Computed values

Compound	Space group	Functional	Near-Fermi-level density of states (DOS, window half-width ≈ 0.4 eV) [states/eV per atom]
TaW₃Se₈	Pmm2	DFT (LDA)	0.292